Formula & Space group & Method & Result \\
\hline
Ta₂Ni₂Pt & P4/mbm & r2SCAN & density of states at the Fermi level with spin-orbit coupling 0.58 per eV per atom; atomisation energy per atom including spin-orbit effects 6.32 eV per atom \\
Zr₂PdPt₅ & Pbam & r2SCAN & density of states at the Fermi level with spin-orbit coupling 0.12 per eV per atom \\
Au₅In₄Ga & P1 & r2SCAN & density of states at the Fermi level with spin-orbit coupling 0.33 per eV per atom \\
Rb₂InCrI₆ & I4/m & r2SCAN+U+rVV10 & density of states at the Fermi level with spin-orbit coupling 0.10 per eV per atom \\
Y3GeTe2 & Immm & r2SCAN+rVV10 & density of states at the Fermi level with spin-orbit coupling 0.32 per eV per atom \\
Sr₂Mg₄GaSn₃ & P4̄m2 & r2SCAN & density of states at the Fermi level with spin-orbit coupling 0.30 per eV per atom \\
Ni₅Ga₂Sn & I4/mmm & r2SCAN & density of states at the Fermi level with spin-orbit coupling 0.48 per eV per atom \\
Ta2Fe3Ge & P63/mmc & r2SCAN & density of states at the Fermi level with spin-orbit coupling 0.88 per eV per atom \\